Calculated properties

HSE06+D3(BJ) gives PtSnS3Te (Cm) a density of states within about 0.4 eV of the Fermi level of 0.083 states/eV per atom.

HSE gives F_i^0 in BiSc2LaO6 (Pmm2) (30-atom cell, from the pure elements) a formation energy of -1.2 eV.

HSE gives Zn9Ca2Sr (R-3m) a density of states within about 0.4 eV of the Fermi level of 0.348 states/eV per atom.

GGA-PBEsol gives Va_Ni^0 (3-fold site) in Ni20Fe3B6 (Fm-3m) (29-atom cell) a density of states within about 0.4 eV of the Fermi level of 0.799 states/eV per atom, a spin polarisation near the Fermi level of -25.25 %, a net spin moment of the cell of 12.1 μB and a largest spin moment on one atom of 3.190 μB.

GGA-PBEsol predicts that HgSr2AsSb (1 0 0) (Cmc2_1) (9.2 Å film) has an electron affinity of 3.0 eV.

TM predicts that Ta5Co (P2/m) has a net magnetic moment of 0.1 μB/atom.

r2SCAN+D3(BJ)-ATM gives Ru_Si in ZrSiO4 (I4_1/amd) (1 in 8) a net spin moment of the cell of 2 μB and a largest spin moment on one atom of 1.055 μB.

HSE gives Sc_Hf in ZrHfO4 (I4_1md) (1 in 4) (remark: doubtful: the cells may differ in a second way, such as a distortion that only some of them made, so their differences needn't come from the stated change) a calculated widest gap near the Fermi level of 3.842 eV, a calculated gap between filled and empty levels of 1.521 eV and a largest spin moment on one atom of 0.746 μB.

r2SCAN+rVV10 predicts that Fe_In in InLa3O6 (Cmc2_1) (1 in 4) has a substitution energy of -0.1 eV.

GGA-PBEsol gives FeTaGe (11-20) (P6_3mc) (8.1 Å film) (remark: doubtful) a surface energy of 2.4 J/m2.

vdW-DF gives Va_Al^0 (12-fold site) in Al4Cu2Rh (Cmmm) (42-atom cell) a density of states within about 0.4 eV of the Fermi level of 0.262 states/eV per atom.

r²SCAN predicts that a (100)-oriented slab of Zn3MgO4 (about 11 Å thick, with Cu for the outermost Zn) has a calculated band gap of 0.0 eV.

r²SCAN predicts that a (001)-oriented slab of PdNb8 (about 14 Å thick ({110} on the underlying cubic axes), with Zr for the outermost Nb) has a work function of 4.4 eV.

HSEsol predicts that FeN4 (1 1 0) (P-1) (3.6 Å film) has an electron affinity of 4.2 eV.

GGA-PBEsol predicts that Al2Ga3In2P7 (R3m) has a bulk modulus of 79 GPa.

r²SCAN gives PtRh2Ir (11-20) (R-3m) (12.2 Å film) a density of states within about 0.2 eV of the Fermi level of 1.409 states/eV per atom.